Calculated properties

PET-OMat-S (machine-learned potential) predicts that AgSn2Sb in R-3m (remark: without LO-TO splitting) has a highest-frequency Γ mode without LO–TO splitting of 107 cm⁻¹.

r²SCAN predicts that a (11-20)-oriented surface of TaNb2VC2 in P3m1 (film thickness 7.7 Å) has a surface energy of 3.28 J m⁻².

PBEsol predicts that Ti7Co6 in R-3m has a density of electronic states g(E) within roughly 0.4 eV on either side of the Fermi level of 1.113 states/eV per atom, a Hill-averaged shear modulus GH of 67.86 GPa, a VRH Young's modulus of 181.3 GPa, an elastic stiffness coefficient c11 of 323.6 GPa, an elastic stiffness coefficient c12 of 98.98 GPa and an elastic stiffness coefficient c13 of 135.1 GPa.

BEEF-vdW gives the (100) surface of Pt7Ni4 in P-1 (4.5 Å film) (remark: doubtful: it includes the strain energy of another functional's geometry) a surface energy of 2.00 J m⁻².

HSE06 gives F substituting for O (site 4 of 4) in MgO8Cl2 in P21/c (1 in 32) a calculated widest gap in the density of states around EF of 4.691 eV, a calculated energy gap between occupied and unoccupied states of 2.588 eV, a total spin moment ms of the cell of 1 μ_B and a maximum local spin moment of 0.227 μ_B.

GFN1-xTB (tight binding) predicts that a neutral Va_{Nb} center (site 2 of 2) in Nb2WMoSe8 in P3m1 (calculated in a cell of 36 atoms) (remark: doubtful: it relaxed to a cell whose proportions differ from the given one's by over 8%) has a density of electronic states g(E) within roughly 0.4 eV on either side of the Fermi level of 0.607 states/eV per atom.

r2SCAN+D3(BJ) gives PoBiBr in P3m1 a hole effective mass (harmonic mean over directions) of 0.799 m0.

r²SCAN gives Sb substituting for Hf in a sheet of HfZr2S6 (1 in 4) a total spin moment ms of the cell of 0.996 μ_B and a maximum local spin moment of 0.139 μ_B.